First-principles data

DFT (r2SCAN) run on Be₂SiC₂ in #137, (102) surface plane finished: ionisation energy = 3.8 eV